| compound | symmetry | theory | result |
|---|---|---|---|
| triclinic AgMn(IO$_3$)$_4$ | P$\bar{1}$, No. 2 | r²SCAN+rVV10 | Ag 4d orbital occupancy per atom 9.9; centre of gravity of the occupied Ag 4d states with respect to the top of the valence band -1.51 eV; Mn 3d orbital occupancy per atom 4.9; centre of gravity of the occupied Mn 3d states with respect to the top of the valence band -3.00 eV; I 5p orbital occupancy per atom 2.1; centre of gravity of the occupied I 5p states with respect to the top of the valence band -6.16 eV |
| tetragonal Y$_3$RhCu$_2$ | P4/mmm, No. 123 | r²SCAN | Y 4d orbital occupancy per atom 2.2; mean energy of the filled yttrium 4d states measured from the Fermi level -2.16 eV; Rh 4d orbital occupancy per atom 8.4; mean energy of the filled rhodium 4d states measured from the Fermi level -2.41 eV; Cu 3d orbital occupancy per atom 9.7; mean energy of the filled copper 3d states measured from the Fermi level -3.20 eV |
| monoclinic Hf$_3$CoBi | P2$_1$/m, No. 11 | r²SCAN | Bi 6p orbital occupancy per atom 3.6; mean energy of the filled bismuth 6p states measured from the Fermi level -3.49 eV |
| monoclinic KZnAsSe$_3$ | P2$_1$/m, No. 11 | r²SCAN+rVV10 | As 4p orbital occupancy per atom 2.7; Se 4p orbital occupancy per atom 4.8; centre of gravity of the occupied Se 4p states with respect to the top of the valence band -2.12 eV |
| tetragonal Y$_2$Ni$_4$IrGa$_3$ | P$\bar{4}$m2, No. 115 | r²SCAN | Y 4d orbital occupancy per atom 2.1; mean energy of the filled yttrium 4d states measured from the Fermi level -2.72 eV; Ni 3d orbital occupancy per atom 8.8; mean energy of the filled nickel 3d states measured from the Fermi level -2.07 eV; Ir 5d orbital occupancy per atom 8.1; mean energy of the filled iridium 5d states measured from the Fermi level -3.11 eV |
| tetragonal Eu$_2$P$_3$N$_7$ | P$\bar{4}$2$_1$m, No. 113 | r²SCAN | Eu 5d orbital occupancy per atom 1.3; mean energy of the filled europium 5d states measured from the Fermi level -3.18 eV; Eu 4f orbital occupancy per atom 6.3; mean energy of the filled europium 4f states measured from the Fermi level -1.17 eV; P 3p orbital occupancy per atom 1.4; mean energy of the filled phosphorus 3p states measured from the Fermi level -6.64 eV |
| BaAu3Ga4 | P4/mmm | r²SCAN | Ga 4p orbital occupancy per atom 2.2; mean energy of the filled gallium 4p states measured from the Fermi level -3.60 eV |
| hexagonal La$_6$NiGa$_2$ | P$\bar{6}$2m, No. 189 | r²SCAN | La 5d orbital occupancy per atom 2.3; mean energy of the filled lanthanum 5d states measured from the Fermi level -1.28 eV; La 4f orbital occupancy per atom 0.1; mean energy of the filled lanthanum 4f states measured from the Fermi level -0.97 eV; Ni 3d orbital occupancy per atom 8.8; mean energy of the filled nickel 3d states measured from the Fermi level -2.14 eV |